Calculated properties

Formula & Symmetry & System & Method & Result \\
\hline
PbGe$_{5}$P$_{6}$ & Cm, no. 8 & - & rVV10 & V/N 24 A^3/atom \\
CsCaBr$_{2}$Cl & Cmmm, no. 65 & - & DFT (LDA) & hole effective mass (harmonic mean over directions) 1.283 m_e \\
Ag$_{3}$ScIn$_{2}$Se$_{6}$ & C2/m, no. 12 & - & hybrid DFT (HSE06) & E$_{form}$ -0.7 eV atom⁻¹ \\
MgHg$_{4}$STe$_{4}$ & I$\bar{4}$m2, no. 119 & at 6 gigapascals & DFT (r2SCAN) & relative volume change -10.42 % \\